{"formula": "CaAuAl4Ge2", "sg": "R-3m", "case": "neutral C interstitial (C_i), 32-atom cell", "xc": "r²SCAN+SOC", "density of states within about 0.4 eV of the Fermi level [states/eV per atom]": 0.225}
{"formula": "Mg6ZrSc7", "sg": "Amm2", "xc": "r²SCAN", "density of states within about 0.4 eV of the Fermi level [states/eV per atom]": 1.036, "energy of mixing from Mg3Zr4 and Mg3Sc4 in the I4/mmm structure [meV/atom]": -3.337}
{"formula": "CaCu2As2", "sg": "Cmme", "case": "Ag atom occupying a Cu lattice site (Ag_Cu) (5-fold site), 1 in 12", "xc": "r²SCAN", "density of states within about 0.4 eV of the Fermi level [states/eV per atom]": 0.268}
{"formula": "LiMn2Rh3", "sg": "P4/mmm", "xc": "GGA-PBEsol", "density of states within about 0.4 eV of the Fermi level [states/eV per atom]": 0.859, "spin polarisation near the Fermi level [%]": 61.01, "largest spin moment on one atom [μB]": 3.049}
{"formula": "Zr2NbRh", "sg": "P4/mmm", "case": "Ir substituting for Rh, 1 in 8", "xc": "r²SCAN+rVV10", "density of states within about 0.4 eV of the Fermi level [states/eV per atom]": 0.931}
{"formula": "MnFe6Ga", "sg": "P-6m2", "xc": "HSE", "density of states within about 0.4 eV of the Fermi level [states/eV per atom]": 0.346, "spin polarisation near the Fermi level [%]": -45.17, "largest spin moment on one atom [μB]": 4.085}
{"formula": "HfZrC", "sg": "P3m1", "case": "O atom occupying a C lattice site (O_C), 1 in 9", "xc": "LDA", "density of states within about 0.4 eV of the Fermi level [states/eV per atom]": 0.827}
{"formula": "Y2AgZn4Al3", "sg": "P-4m2", "case": "neutral Al vacancy (V_Al) (4-fold site), 30-atom cell", "xc": "r²SCAN", "density of states within about 0.4 eV of the Fermi level [states/eV per atom]": 0.420}